DFT results

Q: What does r2SCAN+rVV10 with PBEsol's Born charges and ε∞ give for silver tantalate (R-3c, No. 167) (remark: this method missed its lab check; the soft mode is very sensitive to the pseudopotentials)?
A: The static εr (at 0 K) is 221.

Q: What does r2SCAN+rVV10 with PBEsol's Born charges and ε∞ give for Sr3Hf2O7 (Cmc21) (remark: not checked against measurements)?
A: The static εr (at 0 K) is 24.

Task: estimate the r2SCAN+rVV10 with PBEsol's Born charges and ε∞ result for sodium metaniobate (Cc, No. 9) (remark: this method missed its lab check; functionals give different space groups; the cell is polar, so this may be a frozen ferroelectric's response).
Answer: static εr (at 0 K) 42

Task: estimate the PBEsol result for rhombohedral praseodymium orthoaluminate.
Answer: static εr (at 0 K) 24

Q: What does LDA give for Ca3Hf2O7 (Cmc21) (remark: not checked against measurements)?
A: The static εr (at 0 K) is 21.